[r2SCAN with HSE06 band edges] Mg3ZnO4 (space group Cm), Zn on Mg's site, site 2a at 0.5 0 0.5, in the growth that favours it most (remark: Its formation energy is below zero at every Fermi level, so either the crystal takes up this defect in bulk, or a competing phase that would limit it isn't listed): formation energy with Fermi level in mid gap = -0.15 eV
[r2SCAN+rVV10 with HSE06 band edges] In7AlP8 (space group F-43m), substitutional erbium on the indium site, Wyckoff site 24g, x = 0.0, y = 0.25, z = 0.25, growth conditions minimizing the defect's E_form: formation energy with Fermi level in mid gap = 1.68 eV
[r2SCAN+rVV10 with HSE06 band edges] NaPrTe2 (space group Fd-3m), substitutional magnesium on the praseodymium site, at the chemical potential limit most favorable to the defect (remark: further charges may be stable): formation energy with Fermi level in mid gap = 0.44 eV
[r2SCAN with HSE06 band edges] rutile HfO2, substitutional sulfur on the oxygen site, at the chemical potential limit most favorable to the defect (remark: further charges may be stable): formation energy with Fermi level in mid gap = 2.00 eV
[r2SCAN with HSE06 band edges] spinel Y2MgS4, yttrium vacancy defect, at the chemical potential limit most favorable to the defect (remark: further charges may be stable): formation energy with Fermi level in mid gap = 3.45 eV
[r2SCAN with HSE06 band edges] perovskite CaZrS3 (space group Pnma), Ni on Zr's site, in the growth that favours it most (remark: further charges may be stable): formation energy with Fermi level in mid gap = 1.50 eV
[r2SCAN with HSE06 band edges] MgS2O7 (space group P-1), substitutional nitrogen on the oxygen site, 2i site at (0.22, 0.52, 0.86), under the growth conditions most favorable for the defect: formation energy with Fermi level in mid gap = 2.10 eV
[r2SCAN+rVV10 with HSE06 band edges] CdZnTe2 (space group I-42d), Li on Zn's site, in the growth that favours it most: formation energy with Fermi level in mid gap = 0.03 eV
[r2SCAN+rVV10 with HSE06 band edges] Hg3ZnS4 (space group P-43m), Al on Zn's site, in the growth that favours it most: formation energy with Fermi level in mid gap = -0.51 eV
[r2SCAN with HSE06 band edges] 4H-SiC (space group P63mc), substitutional vanadium on the carbon site, Wyckoff 2a (0, 0, 0.19), at the chemical potential limit that most favors the defect: formation energy with Fermi level in mid gap = 7.46 eV
[r2SCAN with HSE06 band edges] Ra2B5O9I (space group Pnn2), interstitial H, in the growth that favours it most: formation energy with Fermi level in mid gap = 1.25 eV
[r2SCAN with HSE06 band edges] Ba2Sc2(B2O5)(BO3)2 (space group C2/c), substitutional silicon on the boron site, Wyckoff site 8f, x = 0.05, y = 0.33, z = 0.91, optimal growth conditions for forming this defect (remark: further charges may be stable): formation energy with Fermi level in mid gap = 0.43 eV
[r2SCAN+rVV10 with HSE06 band edges] Bi3GaS6 (space group Cmc21), Bi vacancy, site 8b at 0.19 0.4 0.07, in the growth that favours it most (remark: further charges may be stable): formation energy with Fermi level in mid gap = 0.86 eV
[r2SCAN+rVV10 with HSE06 band edges] Ga2TeS2 (space group I41md), substitutional fluorine on the tellurium site, at the chemical potential limit most favorable to the defect: formation energy with Fermi level in mid gap = 1.99 eV
[r2SCAN with HSE06 band edges] marcasite FeS2, sulfur vacancy defect, at the chemical potential limit most favorable to the defect: formation energy with Fermi level in mid gap = 2.87 eV
[r2SCAN+rVV10 with HSE06 band edges] TlDySe2 (space group R-3m), hydrogen interstitial, at the chemical potential limit most favorable to the defect: formation energy with Fermi level in mid gap = 1.40 eV
[r2SCAN+rVV10 with HSE06 band edges] Sr2MgSb2 (space group Cmc21), substitutional oxygen on the antimony site, Wyckoff 4a (0, 0.17, 0.74), at the chemical potential limit that most favors the defect: formation energy with Fermi level in mid gap = 2.14 eV
[r2SCAN with HSE06 band edges] Ba2SrWO6 (space group R-3), hydrogen interstitial, at the chemical potential limit most favorable to the defect: formation energy with Fermi level in mid gap = 0.15 eV
[r2SCAN with HSE06 band edges] YAl3N4 (space group Cm), yttrium-on-aluminum antisite defect, Wyckoff 2a (0.24, 0, 0.89), at the chemical potential limit that most favors the defect: formation energy with Fermi level in mid gap = 0.30 eV
[r2SCAN with HSE06 band edges] MgSiAsP (space group I212121), substitutional niobium on the silicon site, at the chemical potential limit most favorable to the defect: formation energy with Fermi level in mid gap = 2.42 eV
[r2SCAN with HSE06 band edges] Mg5Se4S (space group Immm), Se vacancy, site 4j at 0.5 0 0.3, in the growth that favours it most (remark: further charges may be stable): formation energy with Fermi level in mid gap = 0.10 eV
[r2SCAN+rVV10 with HSE06 band edges] Cd3ZnTe4 (space group P-43m), tellurium vacancy defect, at the chemical potential limit most favorable to the defect: formation energy with Fermi level in mid gap = 1.56 eV
[r2SCAN with HSE06 band edges] Ag2CuAsO4 (space group P1), substitutional nitrogen on the oxygen site, Wyckoff 1a (0.09, 0.26, 0.26), at the chemical potential limit that most favors the defect: formation energy with Fermi level in mid gap = 3.47 eV
[r2SCAN+rVV10 with HSE06 band edges] YScSe3 (space group C2/m), native scandium interstitial, at the chemical potential limit most favorable to the defect (remark: further charges may be stable): formation energy with Fermi level in mid gap = -1.38 eV